First-principles data

a-Al2O3/a-InGaZnO4 stack, O atom (bonded to 1 Ga at 1.90 Å, 1 Zn at 1.97 Å and 2 In at 2.15 to 2.25 Å; 3.2 Å from the defect's centre; 7.0 Å into the amorphous InGaZnO4 from the other interface) at an O vacancy with added 2 H (charge +2; 6.8 Å into the amorphous InGaZnO4 from the interface) in a stack by HSE06 ΔSCF (remark: atoms' shifts narrowly missed their lab check; one small model of the interface; includes a wider rearrangement of the stack; atoms move off their sites) → ΔE_B(O 1s) referenced to the average line position inside the a-InGaZnO4 layer without the defect 0.57 eV
amorphous In-Ga-Zn oxide (In:Ga:Zn = 2:1:3), O atom (of a hydroxyl; neighbours In at 2.20 Å (which has 6 O), In at 2.20 Å (5 O), In at 2.48 Å (4 O); H at 0.967 Å; 0.97 Å from the defect) at interstitial H (charge -1; as a hydroxyl; nearest metals In at 2.5 Å, In at 2.5 Å, Zn at 2.9 Å, In at 2.9 Å and Zn at 3.0 Å) by LAK ΔSCF on r2SCAN geometries (remark: a learned potential made the glass; metals trap two of the electrons, and in HSE06 such forms are almost never as stable as charge +1; includes a lasting rearrangement of the glass; without the cell's charged background, about 0.2 eV higher per unit of positive charge) → O 1s core-level binding energy shift relative to the O average in the defect-free film 1.58 eV